methylated amorphous SiO2 as a model for SiOCH, with 2.8 Si–CH3 nm⁻² and 1.4 OH nm⁻², (tert-butylimido)tris(dimethylamido)tantalum adsorbed, 1.45 nm² supercell; HSE06-D3(BJ)//r2SCAN+rVV10 (remark: not checked against measurements; one patch of a glass that a learned potential made; the slab may have a lower form); molecular adsorption energy (negative if bound) -1.15 eV